Hf2SnS6, neutral S vacancy (next to 3 Hf) in a sheet, 27-atom cell; GGA-PBEsol (remark: doubtful); workfunction 5.20 eV
B2 PtAl (Pm-3m), (110) surface, 10.9 Å film; GGA-PBE; workfunction 4.82 eV
KPb$_{2}$ (Fd$\bar{3}$m); vdW-DF-cx (remark: doubtful: the k-mesh, or the interpolation on it, may be too coarse); ΔH$_{f}$ -0.24 eV per atom
MgAgN(010) (Pnma), 5.4 Å thick; PET-OMAD-S (machine-learned potential); surface energy σ 1.21 J/m^2
Hg$_{4}$ZnSe$_{5}$(11$\bar{2}$0) (R3m), 8.5 Å thick; GGA-PBE (remark: doubtful: it includes the strain energy of another functional's geometry); surface energy σ 0.10 J/m^2
WMo$_{3}$S$_{4}$Te$_{4}$ (Pm), neutral Mo vacancy (site 3 of 3), supercell of 24 atoms; rev-vdW-DF2; computed electronic gap between occupied and empty levels 0.000 eV
Al$_{4}$SiO$_{8}$ (C2/m); rigid-ion Morse (force field); wavenumber of the lowest-lying optical phonon at the Brillouin zone centre (negative if imaginary) -89.80 cm-1
TiTaSi4 (F222), neutral Ti vacancy, 36-atom cell; GGA-PBEsol; average DOS within approximately ±0.4 eV of the Fermi level 0.302 states/eV per atom
zirconium dioxide, slab cut parallel to the (100) plane, approximately 8 Å thick, with Se on the outermost O sites; RPBE; electron affinity (EA) 4.36 eV
IrPd$_{3}$(010) (P2$_{1}$/m), 7.7 Å thick; PW91; average DOS within approximately ±0.2 eV of the Fermi level 1.634 states/eV per atom
NiFe(100) (Pmmn), 6.3 Å thick; GGA-PBEsol; workfunction 4.31 eV
ZrTi5N6 (C2/m), (100) surface, 12.8 Å film; GGA-PBEsol; workfunction 3.06 eV
cadmium telluride; GGA-PBEsol; polycrystalline longitudinal sound velocity 3.210 km/s; isotropic aggregate V$_{S}$ 1.544 km/s; elastic-constant Debye temperature T$_{D}$ 159.2 K; vs experiment: longitudinal speed of sound = 3.4 km/s (zincblende, 300 K), transverse speed of sound = 1.7 km/s (zincblende, 300 K), Debye temperature = 160 K (cubic)
C54 titanium disilicide(010) (Fddd), 4.1 Å thick; PET-MAD-S 1.6 (machine-learned potential); surface energy σ 2.02 J/m^2
Sc2Al3GaN6 (Cm); r²SCAN (remark: doubtful: it includes the strain energy of another functional's geometry); ΔE$_{mix}$ vs. C2/m Sc$_{5}$GaN$_{6}$ and C2/m Al$_{5}$GaN$_{6}$ 102.2 meV per atom
Cd4SSe2Te (P3m1); GGA-PBE; cell length a 4.411 Å; lattice parameter c 14.43 Å
KRbAu2 (Fm-3m), (110) surface, 5.8 Å film; PBE+D3; electron affinity (EA) 1.82 eV
BiSb3SeSTe4 (Cm, no. 8); PBE+D3(BJ); ΔH$_{f}$ -0.23 eV per atom
MnIn2O4 (Fd-3m), neutral In-on-Mn antisite, 28-atom cell, from the pure elements; GGA-PBEsol (remark: doubtful); defect formation enthalpy ΔH$_{f}$ 0.19 eV
TiAl3O6 (R3), neutral Ti vacancy, 40-atom cell, from the pure elements; SevenNet-0 (machine-learned potential); defect formation enthalpy ΔH$_{f}$ 1.42 eV
TiRuO$_{4}$(010) (Cmmm), 13.2 Å thick; r²SCAN; computed band gap 0.00 eV
Ge$_{4}$S$_{2}$SeTe (Pm); GLLB-SC; hole effective mass (harmonic mean over directions) 0.551 mₑ
RbSrCl3 (Cmcm); GGA-PBE; V/N 33.4 Å³ per atom
SnGe$_{2}$Te$_{3}$(010) (Cm), 4.3 Å thick; HSE; computed band gap 1.06 eV
sulphur (P3$_{1}$21), substitutional Se dopant, on 1 of 27 sublattice sites; AM05 (remark: doubtful: it includes the strain energy of another functional's geometry); energy of substitution 0.18 eV
TiNbAlC (P$\bar{3}$m1), W replacing Ti, on 1 of 8 sublattice sites; vdW-DF2; average DOS within approximately ±0.4 eV of the Fermi level 0.378 states/eV per atom
AlGaN2 (P3m1); PET-OMat-S (machine-learned potential); V/N 11.2 Å³ per atom
TiSiC2 (R3m), P substituting for C (next to 1 Si and 3 Ti), 1 in 14; MS2 (remark: doubtful: it includes the strain energy of another functional's geometry); energy of substitution 0.94 eV
AlGaAs$_{2}$ (Cm); GGA-PBEsol; average electron effective mass 0.07 mₑ
In$_{2}$Al$_{2}$AsSb$_{3}$ (Pmm2), Mg replacing In (next to 2 As and 2 Sb), on 1 of 8 sublattice sites; LDA (remark: doubtful: it includes the strain energy of another functional's geometry); energy of substitution 0.04 eV
RuWO5 (Amm2), N substituting for O (next to 2 W), 5% N; GGA-PBE; average DOS within approximately ±0.4 eV of the Fermi level 0.275 states/eV per atom
CrFeO$_{3}$ (R$\bar{3}$), Ni replacing Cr, on 1 of 8 sublattice sites; GGA-PBEsol; net spin magnetisation per cell 18 μB; max. atomic spin moment m$_{s}$ 3.720 μB